compound & system & method & remark & energy change upon passivation, with atoms supplied by or released as F2 molecules and the Fermi energy at the center of the GaN bandgap (negative when exothermic) [eV] & passivation ΔE (exothermic negative) for reaction with HF giving off 1/2 H2, Fermi level at gap center of GaN [eV] \\
\hline
nitrogen dangling bond with three Ga neighbours plus an added F atom, near the interface of SiO2 grown on the polar faces of GaN & depth 1.1 Å in the GaN, N-polar (000-1) face against SiO2, interface 2 & DFT (r2SCAN) & one site in one model; the site was built around H, so may be tight; a lower structure may be missing; not checked against measurements & -1.21 & 1.60 \\